Calculated properties

gaseous RhFCl (name: chlorofluororhodium) was studied in G0W0@ωB97X-D3(BJ)//ωB97X-D3(BJ) (remark: not checked against measurements), where its ionization energy of occupied level 13, counted from the highest, degenerate levels grouped equals 35.0 eV and its ionization energy of occupied level 14, counted from the highest, degenerate levels grouped equals 35.8 eV.
Within r²SCAN-D4/SMD//B3LYP-D4, the aqueous cleavage of the Si-F bond of Si(OH)3-F by acid hydrolysis with H3O⁺ (6 further explicit waters, etchant at 1 mol/L, associative path) (remark: this method missed its lab check; in ωB97M-V/SMD it lies below a neighboring minimum, so is no barrier from that side; probably too high, as the hydronium must stay beside the bond) is found to have a Gibbs free energy of the second transition state (H transfer) relative to the separated reactants at 25 °C of 38.0 kJ/mol.
An In atom (neighbours O at 2.05, 2.12, 2.14, 2.17, 2.23 and 2.63 Å; nearest metal In at 3.13 Å; 2.89 Å from the defect) at interstitial H (charge +1; as a hydroxyl; nearest metals In at 2.3 Å, In at 2.6 Å, In at 2.7 Å, In at 2.9 Å and In at 3.3 Å) in a-InGaZnO (In:Ga:Zn = 3:1:1) was studied in HSE06 on r²SCAN geometries (remark: such values missed their lab check, which had only other elements; a learned potential made the glass; includes a lasting rearrangement of the glass), where its C_Q (e²qQ/h) of ¹¹⁵In equals 221 MHz and its η$_{Q}$ equals 0.69.
The (C$_{B}$–Mg$_{B}$) defect complex in BN in F$\bar{4}$3m (charge -2, C1 symmetry) was studied in r2SCAN meta-GGA, where its mean separation of the defect's carbon atom from 2 neighbouring nitrogen atoms equals 1.429 Å and its net spin magnetic moment equals 0 μ_B.
the reaction Al(CH$_{3}$)Cl* → AlCl* + CH$_{3}$* on Al/Rh-terminated RhAl(110) precovered with 5.9 Al(CH$_{3}$) per nm² (1.01 nm² cell) was studied in optB88-vdW//rev-vdW-DF2 (remark: this method puts whole depositions too far uphill; the layer rearranges into a higher form than its reference, and a lower one may exist), where its reaction energy E$_{rxn}$, non-interacting separate adsorbates equals 1.33 eV.
A surface Si atom (bonded to 4 O, and to Cl of the adsorbate; 1.4 Å below the adsorbate-free surface's top heavy atom) beside intact adsorbed HfCp2Cl2 on dried a-SiO$_{2}$ with strained, exposed Si atoms and 1.4 free OH groups per nm² (coverage 0.69 per nm²) was studied in r²SCAN+rVV10 (remark: one small patch, and a learned potential made the glass; the surface is metastable, as it has a lower form), where its shortest Si–O bond length equals 1.66 Å, its Si-O bond length (max) equals 1.92 Å and its d(Si–Cl_ads) equals 2.21 Å.
Within r2SCAN meta-GGA, interstitial Li in Ti3SiC2 in P63/mmc (remark: not checked against measurements) is found to have an E$_{sol}$(Li) vs. bulk Li of 1.27 eV.
The reaction Co* + 2 F* + 2 Sn(acac)2(g) → Co vacancy + Co(acac)2(g) + 2 SnF(acac)(g) at a top Co atom (originally bonded to 5 F) on CoF$_{2}$(110) surface (1.25 nm² cell) was studied in rev-vdW-DF2//r²SCAN+rVV10 (remark: r2SCAN+rVV10 missed its lab check on which materials etch; another spin state is close in energy; its electronic state is in doubt), where its overall reaction energy per atom removed equals 1.42 eV.
The recoil ejection of HfF2 from the surface of m-HfO$_{2}$($\bar{1}$11) surface, modified from bare by replacing O with 2 F (10.7 nm⁻²) (kick along the outward normal to the group HfF2 as a whole, which has 4 Hf-F bonds to the surface and whose Hf lies 1.63 Å below the highest atom, 1.31 nm² cell at 0 K, one trajectory after a recoil of 10.88 eV, the departing fragment being the kicked atoms with any ligands that hung on them, less any that have broken away) was studied in r²SCAN molecular dynamics (remark: may be off, as the trajectory didn't conserve energy well), where its kinetic energy associated with the fragment's normal velocity at 16.85 fs equals 9.76 eV, its kinetic energy associated with the fragment's normal velocity at 34.72 fs equals 7.76 eV, its kinetic energy associated with the fragment's normal velocity at 55.72 fs equals 5.43 eV, its kinetic energy associated with the fragment's normal velocity at 82.72 fs equals 3.75 eV, its kinetic energy associated with the fragment's normal velocity at 109.72 fs equals 2.43 eV and its kinetic energy associated with the fragment's normal velocity at 147.46 fs equals 2.52 eV.
Within HSE06 on r²SCAN geometries, an O atom (bonded to 3 In and 1 Zn at 1.97 to 2.63 Å) in a-InZnO (In:Zn = 1:2) (defect-free, quenched sample 3) (remark: such values missed their lab check; a learned potential made the glass) is found to have a ¹⁷O quadrupolar coupling constant C_Q of -2.28 MHz.
Within r²SCAN+rVV10, a top Sn atom (originally bonded to 5 O and 1 F) carrying 3 dmae (the surface has 3 F fewer; dmae = 2-dimethylaminoethoxide) on fluorinated (110)-oriented rutile SnO$_{2}$ with a surface fluorine concentration of 9.3 atoms nm⁻² (1.29 nm² cell) (remark: a state may be metastable; crowded by its periodic images; sensitive to the slab's thickness) is found to have a QTAIM charge of the Sn atom of 2.41 e, a total Bader charge of the ligands of -1.37 e, a Δz(Sn), outward positive of 2.81 Å, a d$_{min}$(Sn–surface) of 2.14 Å and a number of bonds still linking the Sn atom to the surface of 1.
Within r²SCAN+rVV10, the reaction C(CH3)3* → H* + CH2C(CH3)2(g) (β-hydride elimination; the group's β H atom goes to a surface As atom that is two bonds from its site) at the two atoms of one dimer (As-C(CH3)3 and bare As) on otherwise clean AlAs(001)-c(4×4)β (the dimer is the middle one of its block, 1.28 nm² cell) is found to have a length of the newly formed H-As bond in the product of 1.51 Å.
Within r²SCAN+rVV10 on rescaled PBEsol geometries, silicon as a solute on the (111) face of Ir in Fm$\bar{3}$m (unreconstructed, with the B step (close-packed, with a triangular microfacet), on the vicinal (332) surface with terraces 12.5 Å wide, one Si per 8.1 Å of step, relative to Si in place of a top-layer Ir atom in the terrace's middle) (remark: not checked against measurements) is found to have a relative energy of the solute on a step-edge Ir lattice site of -0.88 eV, a site energy as a step-attached adatom (extra Ir atom referenced to the bulk) of -0.78 eV and a relative energy of the adatom-on-terrace configuration (additional Ir atom taken at the bulk energy per atom) of -0.14 eV.
Within r²SCAN+rVV10//rev-vdW-DF2, H$_{2}$O$_{2}$* dissociation to OOH* + H* on CH$_{2}$CHCH$_{2}$/Mo(110) with 2.7 CH$_{2}$CHCH$_{2}$ species/nm² (1.12 nm² cell) (remark: the same calculation in rev-vdW-DF2 missed its lab check on clean surfaces' barriers; only an estimate, as no saddle converged; a reactant or product has no intact minimum; the clean surface's value is doubtful) is found to have a ΔE$_{a}$,app (covered − clean), with gas-phase reference states of 0.39 eV.
An O atom (bonded to 3 In; 1.84 Å from the defect) at interstitial H (charge +1; as a hydroxyl; nearest metals In at 2.5 Å, In at 2.6 Å, In at 2.7 Å, In at 2.7 Å and Ga at 3.2 Å) in a-InGaO (In:Ga = 2:1) was studied in r2SCAN meta-GGA (remark: such values missed their lab check; a learned potential made the glass), where its ¹⁷O quadrupolar coupling constant C_Q equals 4.28 MHz and its η$_{Q}$ equals 0.54.
Within r²SCAN ΔSCF on r²SCAN+rVV10 geometries, an O atom (bonded to W, and to Rh of the surface) of intact adsorbed WOCl4 on pristine rhodium (111) substrate (coverage 1.01 per nm²) (remark: its lab check passed, but had no case like this; partly dissociated, with a bond stretched by over 18%; at best metastable, as a reacted form is lower) is found to have an O 1s core-level binding energy relative to E$_{F}$ (calibrated against one experimental peak) of 530.53 eV.
Within r²SCAN molecular dynamics, the recoil ejection of CuO from the surface of surface obtained by adding 6.1 O atoms per nm² to bare Cu(111) (kick along the outward normal to the group CuO as a whole with ligands that it shared with its neighbours, which has 9 Cu-Cu and 2 O-Cu bonds to the surface and whose Cu lies 1.13 Å below the highest atom, 0.66 nm² cell at 0 K, one trajectory after a recoil of 7.654 eV) is found to have a perpendicular kinetic energy E$_{⊥}$ of CuO at 13.5 fs of 6.49 eV, a perpendicular kinetic energy E$_{⊥}$ of CuO at 26.33 fs of 4.97 eV, a perpendicular kinetic energy E$_{⊥}$ of CuO at 42.09 fs of 3.33 eV, a perpendicular kinetic energy E$_{⊥}$ of CuO at 61.57 fs of 2.61 eV, a perpendicular kinetic energy E$_{⊥}$ of CuO at 80.65 fs of 3.35 eV and a perpendicular kinetic energy E$_{⊥}$ of CuO at 98.5 fs of 2.04 eV.
the gas-phase dissociative ionization e⁻ + NbCl5(NMe3) → NbCl4(NMe3) + Cl⁺ + 2 e⁻ was studied in PBE0-D3(BJ)//ωB97X-D3(BJ) (remark: not checked against measurements), where its thermodynamic threshold (T = 0 K) equals 15.69 eV.
The recoil ejection of ZrCl from the surface of m-ZrO$_{2}$($\bar{1}$11) surface, modified from bare by replacing O with 2 Cl (3.0 nm⁻²) (kick along the outward normal to the group ZrCl as a whole with ligands that it shared with its neighbours, which has 4 Zr-O, 1 Zr-Cl and 1 Cl-Zr bonds to the surface and whose Zr lies 2.35 Å below the highest atom, 1.33 nm² cell at 0 K, one trajectory after a recoil of 21.91 eV, the departing fragment being the kicked atoms with any ligands that hung on them, less any that have broken away) was studied in r²SCAN molecular dynamics, where its kinetic energy associated with the fragment's normal velocity at 9.17 fs equals 20.07 eV, its kinetic energy associated with the fragment's normal velocity at 19.05 fs equals 16.82 eV, its kinetic energy associated with the fragment's normal velocity at 29.54 fs equals 13.64 eV, its kinetic energy associated with the fragment's normal velocity at 40.68 fs equals 10.65 eV, its kinetic energy associated with the fragment's normal velocity at 54.04 fs equals 7.60 eV and its kinetic energy associated with the fragment's normal velocity at 70.72 fs equals 5.50 eV.
Within r²SCAN on HSE06 geometries, F on O's site next to N on O's site in theta-Al2O3 in C2/m (charge +1, spin 1/2, on the O site with 3 Al at a mean 1.83 Å and the O site with 3 Al at a mean 1.79 Å, about C1 symmetry, nucleus: F with 2 Al at 1.80 to 2.09 Å, part of the defect, 2.79 Å from the atom with the most spin) (remark: in a test radical the isotropic part was over 25% off the all-electron value) is found to have an a$_{iso}$(¹⁹F) of 5.83 MHz and a ¹⁹F axial hyperfine parameter (A∥ − a$_{iso}$)/2 of 7.86 MHz.
Within r2SCAN meta-GGA, oxygen vacancy (V_O) close to the interface between amorphous La$_{2}$O$_{3}$ and amorphous SiO$_{2}$ (6.1 Å into the amorphous La2O3 from interface 1) (remark: one site in one model; shallow levels aren't counted; a nearby site is lower; a lower state of another sort isn't counted; includes a wider rearrangement of the stack; a lower structure may be missing) is found to have an equilibrium trap charge state with E$_{F}$ at E$_{v}$ of a-La$_{2}$O$_{3}$ of 2 e and a thermodynamically stable charge state for E$_{F}$ at the a-La$_{2}$O$_{3}$ CBM of -1 e.
The (V$_{O}$–V$_{O}$) defect complex in zircon-type ZrSiO$_{4}$ (charge -2, atom: Si with 3 O at 1.70 to 1.71 Å, 1.3 Å from the defect) was studied in HSE06 ΔSCF on r²SCAN geometries (remark: such values missed their lab check; the frozen core may make Si's shifts 10 to 20% too large), where its Si 2p XPS chemical shift relative to the defect-free host equals -2.02 eV.
gaseous Y(NHMe)3 (name: tris(methylamido)yttrium) was studied in r²SCAN-D4//ωB97X-D3(BJ) (remark: not checked against measurements), where its VIE equals 6.91 eV, its adiabatic ionization energy equals 6.98 eV, its electron affinity (adiabatic) equals 0.36 eV and its vertical photodetachment energy of the anion equals 0.61 eV.
Within rev-vdW-DF2//r²SCAN+rVV10, the etch step *RuI + *I → RuI2(g) (the Ru is an adatom, and takes I from the terrace) on Ru(0001) + 4.0 I nm⁻² (terrace) (1.01 nm² cell) (remark: not checked against measurements; its electronic state is in doubt) is found to have a reaction energy to the adsorbed products, before desorption of 0.16 eV and a reaction energy to the most stable adsorbed product state found of -0.30 eV.
A C atom (bonded to 3 H and C; one of 6 alike) of intact adsorbed SiH2(NHtBu)2 on clean NiSi(010) slab (Miller indices referred to the Pnma cell with b shortest) (coverage 0.44 per nm²) was studied in r²SCAN on r²SCAN+rVV10 geometries (remark: the thin slab distorts; the surface is metastable, as it has a lower form), where its net Bader charge of the carbon atom in the ground state equals 0.10 e and its peak-to-peak variation of the initial-state carbon 1s shift among like atoms equals 0.63 eV.
A C atom (bonded to O and Co; one of 2 alike) of intact adsorbed CoCp(CO)2 on bare Al(111) (coverage 0.91 per nm²) was studied in r²SCAN on r²SCAN+rVV10 geometries (remark: partly dissociated, with a bond stretched by over 18%), where its net Bader charge of the carbon atom in the ground state equals 0.88 e, its Q$_{Bader}$ of C (final state, incl. core-hole charge) equals 0.22 e and its Bader electron gain ΔN of the adsorbate in response to core ionization (overestimates the transferred charge) equals 0.85.
Within HSE06 hybrid DFT, the (Be$_{Si}$–Cl$_{C}$) defect complex in 4H-SiC in P6$_{3}$mc (in its lowest form at each charge) (remark: not checked against measurements) is found to have a relaxation volume at charge -1, Fermi level at the top of the valence band of 9.2 Å³, a ΔV$_{rel}$ (q = -1, E$_{F}$ = E$_{C}$) of 8.8 Å³, a sensitivity of the defect formation energy to biaxial tensile strain in the (001) plane, charge state -1, electron chemical potential at the VBM of -229 meV/%, a strain derivative of the defect formation energy for uniaxial stress along [100] (tensile strain positive), charge state -1, E$_{F}$ at the VBM, minimum over defect orientations of -109 meV/% and a max ∂E$_{form}$/∂ε for [100] uniaxial stress, tension positive, maximum taken over orientations, charge state q = -1, ε$_{F}$ = VBM of -62 meV/%.
A Ga atom (neighbours O at 1.84, 1.86 and 1.88 Å; nearest metal Ga at 3.01 Å; 2.94 Å from the defect) with the most spin in its sphere at an O vacancy holding one H (charge 0; as H on metal; the missing O was bonded to 1 In and 2 Ga; nearest metals Ga at 1.8 Å, In at 2.2 Å, Ga at 2.3 Å, Ga at 3.3 Å and Ga at 3.7 Å) in a-InGaO (In:Ga = 1:2) was studied in LAK on r²SCAN geometries (remark: not checked against measurements; a learned potential made the glass; the isotropic part lacks core polarization; this form is never the stable one in HSE06), where its isotropic hyperfine coupling a$_{iso}$ of gallium-69 equals 2701 MHz, its smallest-magnitude principal value of the ⁶⁹Ga hyperfine tensor equals 2618 MHz, its ⁶⁹Ga HFC tensor principal value of intermediate magnitude equals 2619 MHz and its ⁶⁹Ga HFC tensor principal value of greatest magnitude equals 2866 MHz.
the aqueous cleavage of the Si-O bond of Si(C(CH3)3)(CH3)2-OSiH3 (a cluster model of a silylated oxide or low-k film) by HF2⁻ (3 further explicit waters, etchant at 1 mol/L, direct path with no adduct) was studied in PBE0-D3(BJ)/SMD//B3LYP-D4 (remark: this method missed its lab check; the change with temperature is unreliable), where its decadic logarithm of the Eyring–Polanyi rate per bond in s⁻¹ at 80 °C with etchant at 1 mol dm⁻³ equals -4.9.
A Zn atom (bonded to 4 O; 3.96 Å from the defect) (the higher in coupling of 2 such) at an O vacancy (charge +2; the missing O was bonded to 1 Ga and 3 Zn; nearest metals Zn at 2.3 Å, Zn at 2.4 Å, Zn at 2.5 Å, Ga at 3.1 Å and Zn at 3.4 Å) in a-GaZnO (Ga:Zn = 1:5) was studied in HSE06 on r²SCAN geometries (remark: such values missed their lab check; a learned potential made the glass; includes a lasting rearrangement of the glass), where its ⁶⁷Zn quadrupole coupling C_Q (eQV_zz/h) equals 30.9 MHz.
An In atom (bonded to 5 O; to 4 O without the defect; 2.82 Å from the defect) at interstitial H (charge -1; as a hydroxyl; nearest metals Zn at 2.5 Å, Zn at 2.6 Å, Ga at 2.7 Å, In at 2.7 Å and In at 2.8 Å) in a-InGaZnO (In:Ga:Zn = 5:1:6) was studied in r2SCAN meta-GGA (remark: such values missed their lab check, which had only other elements; a learned potential made the glass; it may ionize in a larger cell; metals trap two of the electrons, and in HSE06 such forms are almost never as stable as charge +1; includes a lasting rearrangement of the glass), where its C_Q (e²qQ/h) of ¹¹⁵In equals 136 MHz and its η$_{Q}$ equals 0.40.
Within PBE0-D3(BJ)//ωB97X-D3(BJ), the gas-phase ion-pair formation e⁻ + Ti(CH2tBu)Cl3 → Ti(CH2tBu)Cl2⁺ (rearranged) + Cl⁻ + e⁻ (remark: not checked against measurements) is found to have a thermodynamic threshold (T = 0 K) of 7.60 eV.